crystal; symmetry; case; theory; remark; electron effective mass [mₑ]
monoclinic ordered Hf0.5Zr0.5Cl4; P2; -; PBE+D3(BJ); doubtful; 6.67
monoclinic Sc2BiSbSe4Te2; Cm; -; LDA; doubtful; 0.86
monoclinic ordered PbSn0.5Ge0.5Cl4; Pm; -; PBE; doubtful; 1.07
rhombohedral ordered In0.5Ga0.5Se0.5Te0.5; R3m; two-dimensional crystal, 3-layer stack; PBEsol; -; 0.13
MgZn3O4; Cm; -; PBEsol; -; 0.20
rhombohedral ordered Na0.5Li0.5Ta0.5Nb0.5O3; R3; -; WC; -; 1.01
Mg3CdHg5Zn3S12; P31m; -; LDA; -; 0.11
monoclinic Li2ScBiS4; C2/m; -; PBE; doubtful; 1.00